- hydroxylated α-cristobalite SiO2(101) (single silanols, 4.9 OH/nm²), reaction O-Si(SiCl3)Cl2* + OH → O-Si(SiCl3)Cl(OH)* + Cl (ligand's substitution by a radical; following O-H* + Si2Cl6 → O-Si(SiCl3)Cl2* + HCl; the grafted Si is bonded to one O of the surface; SiCl3 = trichlorosilyl), 1.63 nm² cell: r2SCAN+rVV10 (remark: charges from the smooth valence density) QTAIM charge on the reacting Si atom at the transition state 2.37 e, QTAIM charge on the reacting Cl atom at the transition state -0.58 e, QTAIM charge on the reacting O atom at the transition state -0.81 e
- gaseous WF5(OtBu), name: (tert-butoxo)pentafluorotungsten: binary-encounter-Bethe (BEB) theory on G0W0 levels//ωB97X-D3(BJ) (remark: not checked against measurements) total electron ionization cross section at 15 eV 0.592 Å², total electron ionization cross section at 20 eV 4.42 Å², total electron ionization cross section at 30 eV 11.5 Å², total electron ionization cross section at 50 eV 18.4 Å², total electron ionization cross section at 70 eV 21.0 Å², total electron ionization cross section at 100 eV 21.7 Å²
- the reaction CH3CH2I* → CH2CH2I* + H* on Ru(0001) precovered with 1.9 (MeCp) per nm², 1.59 nm² cell: harmonic transition-state theory on r2SCAN+rVV10//rev-vdW-DF2 (remark: the same calculation in rev-vdW-DF2 missed its lab check on clean surfaces' barriers; the saddle is mainly another motion than the bond's breaking; further bonds break past the saddle) log10 of the rate constant of the forward reaction in s⁻¹ at 200 °C 12.8, log10 of the rate constant of the forward reaction in s⁻¹ at 300 °C 12.8, log10 of the rate constant of the forward reaction in s⁻¹ at 400 °C 12.8
- an O vacancy with added Cl near the interface of Si4O5N2 on Si(001), 0.3 Å into the amorphous Si4O5N2 from interface 1: r²SCAN (remark: one site in one model; its depth differs with its charge; the same calculation in HSE06 missed its lab check) defect level (+1/0) above E_V of silicon 0.12 eV
- amorphous HfO2 with 6.7 OH per nm², O atom (in C4H10O3P; bonded to H and P; donating an H bond to O) of reacted BuPO3H2 (split into C4H10O3P (on Hf) and H (on O)), coverage 0.42 per nm²: HSE06 ΔSCF on r2SCAN+rVV10 geometries (remark: its lab check passed, but had no case like this; one small patch, and a learned potential made the glass; other products may be lower) O 1s BE (vs. E_vac of the adsorbate-free surface, one-point calibration to experiment) 536.96 eV, O 1s binding energy shift relative to the substrate peak 2.61 eV
- Ga-Zn-O in the amorphous phase (Ga:Zn at. ratio 2:1), O atom (bonded to 3 Ga; 1.64 Å from the defect) at interstitial H (charge -1; as a hydroxyl; nearest metals Zn at 2.3 Å, Ga at 2.4 Å, Ga at 2.5 Å, Ga at 2.7 Å and Ga at 2.8 Å): r²SCAN (remark: such values missed their lab check; a learned potential made the glass; metals trap two of the electrons; includes a lasting rearrangement of the glass) ¹⁷O quadrupole coupling constant (C_Q) 4.59 MHz, asymmetry η_Q of the quadrupole coupling tensor 0.36
- the gas-phase abstraction Ru(chd)(CO)3 + O → Ru(cyclo[CH2CHCHCHCHCH])(CO)3 + OH, chd: 1,3-cyclohexadiene: r2SCAN-D4//ωB97X-D3(BJ) (remark: the same calculation in ωB97M-V missed its lab check on activation energies; the saddle lies below the separated products; a far lower saddle may exist) ΔH‡(298 K) relative to separated reactants on the triplet surface -142.3 kJ/mol
- amorphous In-Ga-Zn-O (In:Ga:Zn = 2:1:1), O atom (bonded to 4 In; to 3 In without the defect; 3.00 Å from the defect) at an O vacancy holding one H (charge +1; as H on metal; the missing O was bonded to 3 In; nearest metals In at 1.9 Å, In at 2.1 Å, In at 2.3 Å, In at 3.1 Å and Ga at 3.3 Å): HSE06 on r2SCAN geometries (remark: such values missed their lab check; a learned potential made the glass) ¹⁷O quadrupole coupling constant (C_Q) 3.99 MHz